Calculated properties

Q: What does DFT-LDA give for LiAlPBr (R3m)?
A: The formation energy per atom is -0.31 eV/atom.